Calculated properties

Cu2GaAlSeS3 in P1, triclinic / DFT (r2SCAN) / volume 19.2 Å3/atom